With HSE06 + SOC, we obtain for p-type conduction in L21 Fe2TiSi a thermoelectric power (TEP) at 600 K with doping of 1e+18 per cubic centimetre of 617 uV/K, a thermoelectric power (TEP) at 600 K with doping of 1e+19 per cubic centimetre of 420 uV/K, a thermoelectric power (TEP) at 600 K with doping of 1e+20 per cubic centimetre of 229 uV/K and a thermoelectric power (TEP) at 600 K with doping of 1e+21 per cubic centimetre of 80 uV/K.
Calculations on p-type conduction in barium gallate (BaGa2O4) (P6322, No. 182) with HSE06 + SOC (remark: The holes are so heavy that they may hop rather than move in bands, which the calculation assumes) yield a thermoelectric power (TEP) at 600 K with doping of 1e+18 per cubic centimetre of 887 uV/K, a thermoelectric power (TEP) at 600 K with doping of 1e+19 per cubic centimetre of 689 uV/K, a thermoelectric power (TEP) at 600 K with doping of 1e+20 per cubic centimetre of 490 uV/K and a thermoelectric power (TEP) at 600 K with doping of 1e+21 per cubic centimetre of 293 uV/K.